Computed values

[r²SCAN+rVV10] monoclinic Y4InTe2Se [P2/m]: electrons per atom (filled shells, Y 4d) = 2.1, band centre from the Fermi level (filled shells, Y 4d) = -2.93 eV, electrons per atom (filled shells, In 5s) = 1.2, band centre from the Fermi level (filled shells, In 5s) = -5.68 eV, electrons per atom (filled shells, In 5p) = 2.6, band centre from the Fermi level (filled shells, In 5p) = -1.36 eV
[r²SCAN+U+rVV10] triclinic trivanadium heptoxide [P1]: magnetic moment = 0.03 μB/atom
[r²SCAN] Rh4InSb3 [Pm]: states at Fermi level with spin-orbit coupling = 0.19 per eV per atom
[r²SCAN] rhombohedral Rb2TaPo3O12 [R-3m]: mean Bader basin volume (Rb) = 30.7 Å³, mean Bader basin volume (Ta) = 9.0 Å³, mean Bader basin volume (Po) = 12.3 Å³, mean Bader basin volume (O) = 16.5 Å³
[r²SCAN+rVV10] monoclinic tin niobium iodide (SnNbI6) [C2/m]: formation energy = -0.50 eV/atom
[r²SCAN] orthorhombic strontium silver germanide (SrAgGe2) [Pnma]: plasma frequency = 3.17 eV, rms Fermi velocity = 5.83 ×10⁵ m/s, resistivity times mean free path = 30.5 ×10⁻¹⁶ Ω m², lowest plasma frequency = 1.83 eV, highest plasma frequency = 4.15 eV, resistivity times mean free path along best axis = 18.5 ×10⁻¹⁶ Ω m²
[r²SCAN] triclinic yttrium silver copper fluoride (YAg2CuF8) [P-1]: bulk modulus = 76 GPa
[r²SCAN+rVV10 shifted to the HSE06 gap] monoclinic C10H8O6Zn [C2/c]: refractive index at 589 nm (along b) = 1.65, refractive index at 589 nm (at 7° from c) = 1.84, refractive index at 589 nm (nearly perpendicular to the bc plane) = 1.94
[r²SCAN] Y2MgCu [Cmcm]: mean Bader charge (Y) = 1.11 e, mean Bader charge (Mg) = 0.10 e, mean Bader charge (Cu) = -2.32 e
[r²SCAN] orthorhombic Sr-Ni-Zn compound Sr2Ni5Zn5 [Pmmm]: interband ε2 (0.5 eV) = 59, interband ε2 (0.75 eV) = 42, interband ε2 (1 eV) = 37, interband ε2 (1.25 eV) = 28, interband ε2 (1.5 eV) = 20, interband ε2 (2 eV) = 12
[r²SCAN+rVV10] KLaMgBr6 [P-31c]: electron density of states mass = 48 m_e, effective density of conduction states at 300 K = 8.5e+21 per cm³, distance to the next conduction band = 0.00 eV, hole mass = 5.4 m_e, hole density of states mass = 14 m_e, effective density of valence states at 300 K = 1.2e+21 per cm³
[r²SCAN] tetragonal Fe-Co compound Fe5Co3 [I4/mmm]: magnetic moment = 2.38 μB/atom